Computed values

| formula | system | functional | remark | E_f (q = -1) [eV] |
|---|---|---|---|---|
| H_i near the nitrided SiO₂/4H-SiC(11-20) interface | 1.4 Å into the amorphous SiO2 from interface 1, bonded to 1 N at charge +1, bonded to 1 Si at charge -1, Fermi level at the VBM of 4H-SiC, against H2 molecules | DFT-r2SCAN | one site in one model; not checked against measurements | 3.32 |